CuCo2Se3 (Cmcm)
functional: r²SCAN+rVV10
magnetic moment: 0.0 Bohr magnetons per atom

Al1 C5 Cr2 Ti4 (P63/mmc)
functional: DFT-PBEsol
remark: the magnetic order is undecided
magnetic moment: 0.0 Bohr magnetons per atom

K2GeO2S (Cmcm)
functional: r²SCAN+rVV10
magnetic moment: 0.0 Bohr magnetons per atom

MoS2 (P-62c)
functional: r²SCAN+D4
magnetic moment: 0.0 Bohr magnetons per atom